Computed values

trigonal Ge5Si2C in P3m1, #156, +1.5% strain applied along the [11-20] axis
functional: DFT-LDA
energy relative to the unstrained cell: 1.799 meV/atom
uniaxial stress, positive in tension: 2.131 GPa

rhombohedral CoNi3Al4 in R-3m, #166, ε_biax = +3% in the (0001) plane
functional: DFT (PBEsol)
lattice constant a: 4.155 Å
lattice constant c: 19.54 Å
density: 5.847 g/cm³
mean distance to the nearest neighbour: 2.428 Å
shortest distance from Co to its first shell of neighbours: 2.436 Å
longest distance from Co to its first shell of neighbours: 2.531 Å

norsethite BaMgC2O6 in R-3c, #167, pressure: 8 GPa
functional: DFT (PBE)
calculated band gap: 4.28 eV

wurtzite gallium phosphide in P6_3mc, #186, ε_biax = -1.5% in the (0001) plane
functional: GFN1-xTB (tight binding)
energy relative to the unstrained cell: 5.225 meV/atom
mean in-plane stress, positive in tension: -2.533 GPa

orthorhombic SnF2Br2 in Cmmm, #65, ε_biax = +2.4% in the (010) plane
functional: GLLB-SC
remark: doubtful
hole mass (harmonic mean over directions): 4.169 m_e

tetragonal KAlHf2O6 in P4/mmm, #123
functional: DFT (PBEsol)
volume: 13.0 Å³ per atom

cubic W2MoCo in Fm-3m, #225, +1.6% strain applied along the [111] axis
functional: SevenNet-0 (machine-learned potential)
volume: 14.9 Å³ per atom

beta-silicon nitride in P6_3/m, #176, input structure in space group P63/m
functional: GFN1-xTB (tight binding)
shear modulus (Hill average): 84.81 GPa
Young's modulus (Hill average): 222.7 GPa
elastic constant C11: 320.0 GPa
elastic constant C12: 159.0 GPa
elastic constant C13: 113.2 GPa
measured: shear modulus = 123 GPa (β), Young's modulus = 320 GPa (ceramic, hot-pressed, 0% open porosity), C11 = 433 GPa (β, single crystal), C12 = 195 GPa (β, single crystal), C13 = 127 GPa (β, single crystal)